Simulation summary

We ran r²SCAN on the Ba-Sr-Mg-Ga compound BaSr2Mg2Ga2 (R-3m) and found that its EFG Vzz (Ga) is 3.96 ×10²¹ V/m², its asymmetry parameter of the electric field gradient at Ga is 0.00, its magnitude of the Ga quadrupole coupling constant is 16.4 MHz and its highest ν_NQR(Ga) is 8.20 MHz. When cubic perovskite BaNbO3 (Pm-3m) is calculated with r²SCAN, the volume-normalized absorption cross section of a small nanosphere in water (400–700 nm) is 7.8 μm²/μm³ and the volume-normalized absorption cross section of a small nanosphere in water (700–1350 nm) is 52 μm²/μm³.